Calculated properties

C14H10O2 (space group P-1) | r2SCAN+rVV10 | elastic constant (C45): 3.3 GPa | elastic constant (C46): -1.9 GPa | elastic constant (C56): -0.2 GPa
Y$_4$ScAg$_3$ (space group Pmmm) | r²SCAN | energy of formation: -0.17 eV per atom
Pb2SrRaO6 (space group Pmc2_1) | r²SCAN | field gradient Vzz (Pb): 2.27 ×10²¹ V/m² | field gradient's asymmetry (Pb): 0.51
Ga$_2$(SO$_4$)(TeO$_3$)(OH)$_2$ (space group P2$_1$/m) | r2SCAN+rVV10 shifted to the HSE06 gap | onset of direct absorption at 1 per μm: 6.08 eV | computed onset above band gap: 0.03 eV | onset of direct absorption at 10 per μm: 6.13 eV | direct absorption at 589 nm: 0.00 per μm | efficiency of an ideal solar cell 0.5 μm thick by direct absorption: 0.0 %
Sc$_2$Ag$_2$In (space group P4/mbm) | r²SCAN | field gradient Vzz (Sc): -2.20 ×10²¹ V/m² | field gradient's asymmetry (Sc): 0.94 | quadrupole coupling size (Sc): 11.7 MHz | highest NQR line (Sc): 2.27 MHz | field gradient Vzz (Ag): -6.04 ×10²¹ V/m² | field gradient's asymmetry (Ag): 0.72
ScRh$_6$Al$_5$ (space group Cmmm) | r²SCAN | elastic constant (C11): 341 GPa | elastic constant (C12): 122 GPa | elastic constant (C13): 143 GPa | elastic constant (C22): 345 GPa | elastic constant (C23): 140 GPa | elastic constant (C33): 319 GPa
Li$_3$PaSn$_2$Te$_6$ (space group C2/m) | r2SCAN+rVV10 | volume: 29.1 Å³ per atom
Sn$_3$GeO$_5$ (space group P2$_1$), Sn-119 Mossbauer data | r²SCAN | mean isomer shift against CaSnO3 or SnO2: 3.09 mm/s
Nd$_2$Te$_4$O$_{11}$ (space group C2/c) | r²SCAN | elastic constant (C44): 37.1 GPa | elastic constant (C55): 41.7 GPa | elastic constant (C66): 45.2 GPa | elastic constant (C15): -17.1 GPa | elastic constant (C25): -10.7 GPa | elastic constant (C35): -19.3 GPa
Ti4Fe2Ga5 (space group P2/m) | r²SCAN | resistivity times mean free path along worst axis: 30.0 ×10⁻¹⁶ Ω m² | spin polarisation of current: 25 %
Sr$_2$LaPaS$_6$ (space group R3) | r2SCAN+rVV10 | field gradient Vzz (La): 3.24 ×10²¹ V/m² | field gradient's asymmetry (La): 0.00 | quadrupole coupling size (La): 16.1 MHz | highest NQR line (La): 3.45 MHz | field gradient Vzz (Pa): 1.58 ×10²¹ V/m² | field gradient's asymmetry (Pa): 0.00
TlSeO$_4$ (space group R-3) | r²SCAN | field gradient Vzz (Se): -5.86 ×10²¹ V/m² | field gradient's asymmetry (Se): 0.00